| Formula | Space group | System | Theory | Remark | Surface energy [J/m²] |
|---|---|---|---|---|---|
| Hf2TaC2N | P3m1 | (11-20) slab, 8.0 Å film | HSE12s | doubtful: it includes the strain energy of another functional's geometry | 3.46 |
| Nb8Au | I4/mmm | (100) slab, 4.8 Å film | SOGGA | doubtful: it includes the strain energy of another functional's geometry | 2.97 |
| Sc5S6 | C2/m | (010) slab, 5.4 Å film | PET-OMat-S (machine-learned potential) | - | 1.45 |
| TaAs2 | I4/mmm | (101) slab, 9.5 Å film | r²SCAN+SOC | doubtful: it includes the strain energy of another functional's geometry | 0.51 |
| Sc4Zr5 | I4/mmm | (110) surface, 6.7 Å film | GGA-PBEsol | - | 1.26 |
| MgHgZn2Te4 | P3m1 | (11-20) slab, 11.0 Å film | r²SCAN | - | 0.22 |
| CuGe2As3 | Imm2 | (100) surface, 4.0 Å film | LDA | - | 0.70 |
| Rb2CdZn2S4 | C2/m | (010) slab, 5.8 Å film | GGA-PBEsol | - | 0.56 |
| CuAl2Se4 | I-42m | (101) slab, 14.3 Å film | PET-OMat-S (machine-learned potential) | - | 0.53 |
| UIr2Ge2 | P4/nmm | (100) slab, 8.3 Å film | PET-OMat-S (machine-learned potential) | not the ground state | 1.17 |
| Cs2SnCl4Br2 | I4/mmm | (100) surface, 3.8 Å film | GGA-PBEsol | - | 0.11 |
| GaAlGe | F-43m | (110) slab, 6.6 Å film | r²SCAN | - | 0.67 |
| zircon-type TmVO4 | - | (100) slab, 7.1 Å film | GGA-PBEsol | - | 0.54 |
| Mo6Cr7 | R-3m | (10-11) surface, 12.3 Å film | HSE | doubtful: it includes the strain energy of another functional's geometry | 3.20 |
| HfNiSi3 | Cmmm | (100) slab, 5.8 Å film | GGA-PBEsol | - | 1.70 |
| ordered InAs0.4Sb0.6 | Cm | (010) slab, 9.0 Å film | SevenNet-l3i5 (machine-learned potential) | - | 0.31 |
| AgGeSiP3 | Cm | (010) slab, 7.5 Å film | MS-B86bl | doubtful: it includes the strain energy of another functional's geometry | 0.52 |
| TiCo2Al3 | P4/mmm | (110) slab, 6.0 Å film | MACE-MPA-0 (machine-learned potential) | - | 1.88 |
| V4Rh | C2/m | (001) surface, 15.7 Å film | rev-vdW-DF2 | doubtful: it includes the strain energy of another functional's geometry | 3.10 |
| YSeF | P63/mmc | (11-20) surface, 7.9 Å film | HSE | - | 0.62 |
| Sr2Ti2Bi2OF2 | I4/mmm | (100) slab, 6.1 Å film | LDA | - | 1.16 |
| Ni2Al5 | C2/c | (001) surface, 6.6 Å film | PET-OMat-S (machine-learned potential) | - | 1.42 |
| YFeB | P4/nmm | (100) slab, 3.5 Å film | GGA-PBEsol | - | 2.13 |
| Ir3Ni | P4/mmm | (110) slab, 5.7 Å film | HISS | doubtful: it includes the strain energy of another functional's geometry | 3.47 |
| MnGaGe | I4/mmm | (100) slab, 7.8 Å film | HSE | doubtful: it includes the strain energy of another functional's geometry | 0.81 |
| LaZrCu | Cmcm | (100) slab, 10.1 Å film | GGA-PBEsol | - | 1.22 |
| NpBr3 | P63/m | (0001) slab, 4.4 Å film | r²SCAN | doubtful: it includes the strain energy of another functional's geometry | 0.02 |
| CaAu2Al | R-3m | (11-20) surface, 8.9 Å film | GGA-PBEsol | - | 1.08 |
| Zn2CdO3 | Cmc21 | (100) slab, 10.1 Å film | SevenNet-l3i5 (machine-learned potential) | - | 0.84 |
| RbLiGeF6 | P312 | (11-20) slab, 7.8 Å film | r²SCAN | - | 0.68 |
| BaCaNi4Ge2 | P-6m2 | (11-20) slab, 10.2 Å film | HSE12s | doubtful: it includes the strain energy of another functional's geometry | 1.11 |
| Sc4Ir3Ag | R-3m | (11-20) slab, 9.1 Å film | r²SCAN | - | 1.60 |